DFT results

A (010) film of CaIr2B2 (calcium iridium boride) (about 9 Å thick, with Sr for the outermost Ca) was studied in r2SCAN, where its workfunction equals 3.89 eV.

Within v2-sregTM, the (11-20) surface plane of YCuP (yttrium copper phosphide) (P-6m2) (11.7 Å film) is found to have a workfunction of 3.88 eV.

Within r2SCAN, a (110) film of Ta-Ni-Ga compound TaNiGa (about 12 Å thick, with Sn for the outermost Ga) is found to have a workfunction of 4.14 eV.

Within GAM, the (100) surface plane of Ni-Au-Zn compound Ni2AuZn (Pmmn) (8.5 Å film) (remark: doubtful: the cells may differ in a second way, such as a distortion that only some of them made, so their differences needn't come from the stated change) is found to have a workfunction of 4.74 eV.

The (001) surface plane of Nb-Mo compound Nb10Mo (C2/m) (18.5 Å film) was studied in HSE06, where its workfunction equals 3.77 eV.

The (11-20) surface plane of La-Rh compound La2Rh (R-3m) (4.2 Å film) was studied in r2SCAN+SOC, where its workfunction equals 2.79 eV.

Within r2SCAN, the (100) surface plane of UIr2Ge2 (uranium iridium germanide) (P4/nmm) (6.2 Å film) (remark: not the ground state) is found to have a workfunction of 4.16 eV.

the C54 titanium disilicide(110) surface (6.2 Å film) was studied in PBEsol, where its workfunction equals 4.72 eV. Experimentally, TiSi2 (Fddd) has a work function of 3.95 eV.

Within r2SCAN+rVV10, the (101) surface plane of Mg2Pt4Pd2B (magnesium platinum palladium boride) (I4/mmm) (13.9 Å film) is found to have a workfunction of 5.05 eV.

Within HSE12s, the (100) surface of YCo2AlC (Cmcm) (5.7 Å film) is found to have a workfunction of 4.18 eV.

The (11-20) surface of RuB (P-6m2) (8.5 Å film) was studied in optPBE-vdW, where its workfunction equals 4.59 eV.

A (110) film of Ir5CoAl4 (about 8 Å thick) was studied in HISS (remark: doubtful), where its workfunction equals 4.98 eV.

The (101) surface plane of Nb-Cr-Al compound Nb5Cr4Al (P4/mmm) (12.2 Å film) was studied in r2SCAN, where its workfunction equals 3.97 eV.

A (100) film of Nb-Pd compound NbPd8 (about 8 Å thick ({110} on the underlying cubic axes), with Ag for the outermost Pd) was studied in HSE06, where its workfunction equals 4.27 eV.

Within HSE06, the (11-20) surface of CaCu2Al (R3m) (10.4 Å film) is found to have a workfunction of 3.70 eV.

The (100) surface plane of Ti2RuCoSi2 (titanium ruthenium cobalt silicide) (Pmn21) (5.7 Å film) was studied in HSEsol, where its workfunction equals 4.65 eV.

The (10-10) surface plane of Ni-Sn compound Ni2Sn (P63/mmc) (11.0 Å film) was studied in HSE06, where its workfunction equals 4.72 eV.

A (001) film of Au-Ga compound Au2Ga5 (about 10 Å thick (on the ordered crystal's own axes)) was studied in r2SCAN, where its workfunction equals 4.27 eV.

Within PBEsol, the (001) surface of Y2Pt2In3 (C2/m) (13.6 Å film) is found to have a workfunction of 4.01 eV.

The (100) surface plane of Ir-Co compound Ir2Co (C2/m) (18.6 Å film) was studied in BLYP, where its workfunction equals 4.54 eV.

Within rVV10, a sheet of LuHCl (R-3m) (3 layers) is found to have a workfunction of 3.35 eV.

Within optB88-vdW, the (11-20) surface of BaSc2S3 (P-3m1) (7.6 Å film) is found to have a workfunction of 2.54 eV.

Within r2SCAN, the (001) surface plane of Mg-Zn compound MgZn2 (C2/c) (4.8 Å film) is found to have a workfunction of 3.95 eV.

Within r2SCAN, the (110) surface of Ti2Nb2CN3 (P4/mmm) (6.5 Å film) is found to have a workfunction of 2.86 eV.

Within r2SCAN+SOC, the (100) surface plane of LaSnSe (lanthanum tin selenide) (P4/nmm) (12.5 Å film) is found to have a workfunction of 3.91 eV.

The (110) surface of ScHfZn2 (Fm-3m) (4.6 Å film) was studied in HSE06, where its workfunction equals 3.41 eV.

Within HSE06, the (10-10) surface plane of Sc-Ir-Ga compound ScIrGa (P-62m) (18.2 Å film) is found to have a workfunction of 3.41 eV.

The (110) surface of Co5InAl4 (P4/mmm) (8.0 Å film) was studied in BEEF-vdW, where its workfunction equals 4.93 eV.

Within r2SCAN, the (100) surface of NbW2Mo4 (Fmmm) (6.3 Å film) is found to have a workfunction of 3.93 eV.

The (110) surface plane of Sc-Zr-Rh compound ScZrRh2 (Fm-3m) (6.8 Å film) was studied in HSE06, where its workfunction equals 4.11 eV.

Within r2SCAN, the Cr2Sc2CSi2(100) surface (C2/m) (4.2 Å film) (remark: doubtful: the cell isn't fully relaxed) is found to have a workfunction of 3.90 eV.

The (010) surface of Mn2Al3Si2 (Cm) (6.0 Å film) was studied in r2SCAN (remark: doubtful), where its workfunction equals 4.34 eV.